Relaxed structures from a DFT study of N on C's site next to Si on C's site in SiC (P63mc); 4H polytype

They can include metastable forms, forms that only their symmetry keeps from distorting, and reference structures, such as a clean host or a free molecule. Many lattices were held, and may come from another functional. Learned potentials proposed many of the starting structures, and made any amorphous part.

A supercell with the defect (46 C, 1 N and 49 Si atoms, charge -1), relaxed in r2SCAN:
96
Lattice="9.2337 5.3311 0 -9.2337 5.3311 0 0 5.3311 10.0772" pbc="T T T"
Si 4.594 2.657 0.002
Si -6.113 5.333 0.001
Si 3.035 5.333 -0.001
Si -3.069 5.355 0.017
Si -0.009 5.356 0.015
Si 1.561 7.99 0.002
Si 5.976 5.246 0.085
Si 0.177 10.58 0.085
Si -1.542 3.176 0.181
C 1.494 2.662 1.891
C -6.155 5.328 1.894
C 3.079 5.326 1.893
C -3.123 5.358 1.907
C 0.044 5.362 1.903
C -4.64 8 1.895
C -1.54 7.996 1.89
C 1.56 8.002 1.896
C 4.66 7.991 1.89
C 6.119 5.304 1.96
C 0.036 10.636 1.959
N -1.537 2.57 2.114
Si -1.538 4.457 2.369
Si -4.618 4.449 2.521
Si 1.543 4.45 2.52
Si -6.173 7.097 2.524
Si -3.096 7.11 2.525
Si 0.018 7.113 2.526
Si 3.093 7.097 2.523
Si -1.538 9.77 2.523
Si 0.004 1.737 2.577
Si 4.59 4.427 2.556
Si 6.156 7.067 2.575
Si 1.566 9.76 2.557
C -1.537 4.433 4.351
C 1.553 4.429 4.405
C -6.159 7.095 4.417
C -3.078 7.11 4.408
C 0.001 7.111 4.408
C 3.081 7.096 4.417
C 6.145 7.105 4.442
C -4.625 9.759 4.44
C -1.537 9.79 4.401
C 1.55 9.759 4.44
C 4.606 9.759 4.405
C 0.013 12.435 4.445
Si -3.078 5.314 4.989
Si 0.001 5.315 4.99
Si -4.62 7.982 5.044
Si -1.539 8.02 5.005
Si 1.542 7.983 5.045
Si 7.696 8.013 5.034
Si -3.08 10.66 5.048
Si 3.077 5.322 5.05
Si -7.685 7.994 5.052
Si 4.609 7.995 5.052
Si 0.004 10.66 5.051
Si 3.08 10.654 5.05
C 0.021 5.32 6.87
C -4.618 7.988 6.924
C -1.541 8.048 6.858
C 1.537 7.989 6.924
C 4.609 8.003 6.933
C -6.151 10.661 6.933
C -3.077 10.677 6.924
C -0.002 10.676 6.927
C 3.072 10.662 6.933
C 6.133 10.65 6.868
C -1.539 13.342 6.929
C 1.546 13.335 6.935
Si -1.541 6.244 7.363
Si -3.084 8.901 7.546
Si 0.002 8.9 7.548
Si 1.539 6.215 7.556
Si -6.147 8.887 7.568
Si 3.067 8.887 7.566
Si 6.15 8.896 7.556
Si 4.614 11.546 7.555
Si -4.616 11.559 7.57
Si -1.54 11.564 7.562
Si 1.536 11.56 7.57
Si 0.003 14.228 7.557
C -3.164 8.967 9.404
C 0.084 8.966 9.405
C 1.608 6.221 9.454
C -6.15 8.893 9.462
C 3.069 8.893 9.46
C 6.123 8.854 9.456
C -4.611 11.573 9.457
C -1.54 11.58 9.451
C 1.531 11.575 9.458
C 4.545 11.551 9.452
C 0.028 14.188 9.457
Si -1.544 6.409 9.551
Si -4.61 8.003 10.065
Si 1.53 8.003 10.065
Si -1.54 13.342 10.075

A supercell with the defect (78 C, 1 N and 81 Si atoms, charge -1), relaxed in PBEsol:
160
Lattice="-6.1558 10.6622 0 7.6948 -2.6655 -10.0772 -12.3116 -5.3311 0" pbc="T T T"
Si -6.153 -5.289 -10.07
Si -7.659 -2.677 -10.069
Si -4.6 -2.651 -10.076
Si -6.093 0.007 -10.07
Si -3.058 -0.001 -10.075
Si 3.098 0.013 -10.075
Si -1.557 2.638 -10.076
Si -7.68 2.682 -10.076
Si -4.611 2.672 -10.073
Si -4.592 -7.698 -9.969
Si -8.995 -0.114 -9.974
Si -0.201 5.219 -9.985
C -6.155 -5.325 -8.181
C -3.078 -5.332 -8.187
C -7.686 -2.662 -8.177
C -4.617 -2.659 -8.189
C -1.538 -2.662 -8.194
C 1.551 -2.662 -8.192
C 4.648 -2.659 -8.193
C -6.147 0.002 -8.179
C -3.078 0.003 -8.188
C 0.004 0.007 -8.194
C 3.084 0.007 -8.19
C -7.721 2.672 -8.185
C -4.631 2.666 -8.184
C -1.551 2.668 -8.187
C 1.545 2.672 -8.191
C -6.161 5.333 -8.191
C -3.087 5.327 -8.189
C -9.2 -0.015 -8.113
N -10.775 2.725 -8.094
C -0.026 5.323 -8.121
Si -3.086 -3.554 -7.563
Si -0.001 -3.554 -7.566
Si -4.615 -0.886 -7.55
Si -1.541 -0.884 -7.568
Si 1.542 -0.882 -7.57
Si 4.615 -0.878 -7.559
Si -3.09 1.774 -7.551
Si -0.004 1.788 -7.571
Si 3.081 1.78 -7.553
Si -4.631 4.443 -7.555
Si -7.699 4.452 -7.556
Si -3.064 7.102 -7.569
Si -4.625 -6.155 -7.522
Si -6.154 -3.549 -7.545
Si -7.666 -0.899 -7.509
Si -9.222 1.758 -7.532
Si -6.172 1.774 -7.548
Si -1.568 4.435 -7.52
Si 1.541 4.437 -7.548
Si -0.016 7.099 -7.525
C -7.714 -6.225 -5.664
C -9.251 -3.557 -5.658
C -6.175 -3.561 -5.654
C -3.111 -3.566 -5.681
C -10.787 -0.889 -5.659
C -4.633 -0.895 -5.658
C -1.557 -0.891 -5.68
C 1.524 -0.89 -5.681
C -12.322 1.775 -5.656
C -9.257 1.781 -5.659
C -6.176 1.772 -5.656
C -3.097 1.771 -5.657
C -0.017 1.796 -5.69
C -10.795 4.436 -5.653
C -7.717 4.44 -5.662
C -4.639 4.439 -5.661
C -6.172 7.102 -5.677
C -3.077 7.095 -5.688
C -7.698 -0.901 -5.63
C -1.568 4.433 -5.641
Si -1.571 -2.677 -5.079
Si -0.014 0.023 -5.092
Si -4.61 7.984 -5.083
Si -6.178 -5.334 -5.029
Si -7.709 -2.675 -5.021
Si -4.634 -2.671 -5.034
Si -9.243 -0.005 -5.033
Si -6.163 -0.003 -5.022
Si -3.088 -0.007 -5.036
Si 3.059 -0.005 -5.039
Si -10.788 2.664 -5.019
Si -7.705 2.667 -5.028
Si -4.633 2.663 -5.031
Si -1.554 2.659 -5.03
Si 1.524 2.667 -5.039
Si -9.251 5.331 -5.034
Si -6.172 5.331 -5.037
Si -3.097 5.329 -5.034
Si -0.016 5.322 -5.033
Si -1.553 7.994 -5.036
C -10.776 -2.655 -3.152
C -0.003 0.05 -3.226
C -13.847 2.666 -3.151
C -3.08 5.335 -3.15
C -7.73 7.981 -3.209
C -4.584 7.981 -3.214
C -9.244 -5.333 -3.144
C -7.701 -2.668 -3.138
C -4.626 -2.666 -3.148
C -12.313 0.005 -3.148
C -9.233 0.008 -3.15
C -6.152 0.005 -3.138
C -3.074 -0.001 -3.143
C -10.771 2.668 -3.141
C -7.693 2.673 -3.143
C -4.615 2.67 -3.142
C -1.538 2.671 -3.146
C -12.322 5.33 -3.145
C -9.243 5.331 -3.149
C -6.159 5.339 -3.144
Si -6.154 8.9 -2.77
Si -10.779 -4.43 -2.522
Si -7.703 -4.443 -2.51
Si -12.31 -1.77 -2.517
Si -9.234 -1.767 -2.518
Si -6.161 -1.774 -2.513
Si -3.084 -1.78 -2.523
Si -13.85 0.891 -2.518
Si -10.771 0.89 -2.515
Si -7.69 0.896 -2.517
Si -4.609 0.893 -2.51
Si -1.532 0.897 -2.522
Si -15.385 3.551 -2.521
Si -12.309 3.556 -2.514
Si -9.231 3.555 -2.512
Si -6.151 3.562 -2.513
Si -3.072 3.56 -2.514
Si -10.78 6.22 -2.519
Si -7.703 6.223 -2.522
Si -4.611 6.226 -2.523
C -10.711 -4.355 -0.625
C -12.294 -1.756 -0.622
C -6.171 -1.764 -0.622
C -9.21 -1.734 -0.628
C -13.827 0.9 -0.623
C -10.757 0.896 -0.624
C -7.672 0.91 -0.625
C -4.599 0.902 -0.619
C -1.552 0.958 -0.618
C -9.222 3.541 -0.622
C -15.292 3.568 -0.622
C -12.268 3.565 -0.623
C -6.132 3.57 -0.621
C -3.058 3.57 -0.622
C -13.838 6.231 -0.619
C -10.771 6.224 -0.626
C -7.722 6.169 -0.623
C -4.565 6.177 -0.626
C -9.297 8.894 -0.622
Si -6.129 8.924 -0.588
Si -7.699 -2.655 0
Si -10.738 -2.608 0.001
Si -9.212 0.027 -0.003
Si -6.143 0.013 -0.002
Si -3.065 0.015 -0.003
Si -7.673 2.679 -0.002
Si -6.14 5.346 0.001
Si -10.812 8 0

A supercell with the defect (78 C, 1 N and 81 Si atoms, charge -1), relaxed in RPBE:
160
Lattice="-6.1558 10.6622 0 7.6948 -2.6655 -10.0772 -12.3116 -5.3311 0" pbc="T T T"
Si -6.148 -5.315 -10.059
Si -3.072 -5.302 -10.062
Si -7.678 -2.674 -10.072
Si -6.113 0.002 -10.072
Si -4.62 2.667 -10.076
Si -9.053 -0.082 -9.986
Si -0.177 5.242 -9.995
Si -4.614 -7.477 -9.887
C -6.193 -5.304 -8.171
C -3.037 -5.307 -8.173
C -7.69 -2.658 -8.181
C -4.617 -2.666 -8.187
C -1.533 -2.652 -8.194
C 1.552 -2.667 -8.193
C 4.663 -2.666 -8.193
C -6.149 0.001 -8.179
C -3.081 0 -8.19
C 0.003 0.009 -8.195
C 3.078 0 -8.194
C -7.737 2.665 -8.183
C -4.633 2.666 -8.185
C -1.556 2.66 -8.191
C 1.543 2.67 -8.193
C -6.157 5.328 -8.191
C -3.086 5.326 -8.188
C -9.199 -0.025 -8.111
C -0.035 5.299 -8.118
N -10.77 2.575 -7.957
Si -4.62 -6.204 -7.686
Si -3.072 -3.551 -7.557
Si 0 -3.556 -7.567
Si -4.616 -0.892 -7.554
Si -1.538 -0.881 -7.569
Si 1.542 -0.885 -7.574
Si 4.614 -0.88 -7.556
Si -6.174 1.775 -7.551
Si -3.093 1.771 -7.555
Si -0.004 1.788 -7.573
Si 3.084 1.777 -7.559
Si -4.626 4.444 -7.555
Si -3.058 7.104 -7.568
Si -6.161 -3.55 -7.542
Si -7.669 -0.903 -7.514
Si -9.23 1.737 -7.496
Si -1.57 4.424 -7.523
Si 1.54 4.435 -7.543
Si -7.696 4.452 -7.548
Si -0.003 7.067 -7.502
C -7.701 -6.227 -5.665
C -9.237 -3.555 -5.663
C -6.16 -3.557 -5.652
C -3.095 -3.557 -5.674
C -10.773 -0.884 -5.654
C -4.622 -0.893 -5.664
C -1.543 -0.886 -5.681
C 1.536 -0.887 -5.684
C -6.159 1.775 -5.655
C -3.085 1.774 -5.662
C -0.005 1.8 -5.692
C -10.78 4.433 -5.714
C -7.698 4.438 -5.655
C -4.626 4.443 -5.659
C -6.161 7.107 -5.675
C -3.071 7.101 -5.682
C -7.683 -0.9 -5.63
C -12.324 1.768 -5.633
C -9.224 1.772 -5.626
C -1.559 4.436 -5.642
Si -6.148 -5.344 -5.056
Si -1.558 -2.672 -5.071
Si -0.002 0.026 -5.088
Si -9.254 5.322 -5.06
Si -4.606 7.991 -5.076
Si -7.695 -2.676 -5.023
Si -4.624 -2.669 -5.036
Si -9.227 -0.007 -5.021
Si -6.15 -0.002 -5.025
Si -3.082 -0.006 -5.045
Si 3.076 -0.006 -5.048
Si -10.775 2.675 -5.042
Si -7.689 2.668 -5.019
Si -4.619 2.665 -5.033
Si -1.545 2.665 -5.035
Si 1.536 2.671 -5.042
Si -6.163 5.335 -5.036
Si -3.087 5.332 -5.032
Si -0.008 5.322 -5.025
Si -1.545 7.995 -5.029
C -9.236 -5.338 -3.162
C -10.774 -2.652 -3.16
C -3.08 -0.006 -3.163
C 0.001 0.052 -3.229
C -10.771 2.668 -3.15
C -1.538 2.676 -3.157
C -12.316 5.327 -3.157
C -9.242 5.329 -3.161
C -7.721 7.986 -3.199
C -4.593 7.987 -3.203
C -7.701 -2.671 -3.139
C -4.625 -2.667 -3.149
C -12.312 0.002 -3.144
C -9.23 0.003 -3.14
C -6.151 0.003 -3.139
C -13.849 2.665 -3.145
C -7.687 2.673 -3.136
C -4.612 2.669 -3.144
C -6.156 5.339 -3.144
C -3.08 5.338 -3.147
Si -6.155 8.912 -2.714
Si -10.768 -4.428 -2.535
Si -7.702 -4.45 -2.517
Si -12.31 -1.775 -2.514
Si -9.236 -1.774 -2.507
Si -6.162 -1.778 -2.514
Si -3.084 -1.78 -2.522
Si -13.849 0.89 -2.514
Si -10.772 0.89 -2.517
Si -7.69 0.893 -2.512
Si -4.607 0.889 -2.512
Si -1.543 0.899 -2.537
Si -15.387 3.553 -2.52
Si -12.307 3.554 -2.518
Si -9.234 3.556 -2.519
Si -6.149 3.562 -2.51
Si -3.071 3.56 -2.509
Si -10.78 6.216 -2.524
Si -7.704 6.224 -2.527
Si -4.613 6.231 -2.519
C -10.679 -4.358 -0.676
C -1.622 0.962 -0.679
C -12.307 -1.758 -0.627
C -6.182 -1.772 -0.622
C -9.227 -1.741 -0.622
C -13.84 0.894 -0.619
C -10.769 0.892 -0.624
C -7.685 0.904 -0.623
C -4.618 0.894 -0.618
C -9.232 3.541 -0.625
C -15.312 3.558 -0.623
C -12.283 3.558 -0.623
C -6.144 3.567 -0.621
C -3.07 3.574 -0.621
C -13.845 6.221 -0.62
C -10.781 6.217 -0.628
C -7.726 6.178 -0.628
C -4.588 6.195 -0.624
C -9.308 8.884 -0.625
Si -6.152 9.086 -0.52
Si -7.713 -2.661 -0.003
Si -12.305 0.002 -0.001
Si -9.223 0.017 -0.003
Si -6.155 0.006 -0.003
Si -3.071 0.008 -0.013
Si -10.763 2.661 -0.001
Si -7.683 2.676 -0.005
Si -4.603 2.675 -0.003
Si -15.391 5.341 -0.007
Si -9.256 5.308 -0.003
Si -6.15 5.345 -0.003
Si -10.817 7.994 -0.002
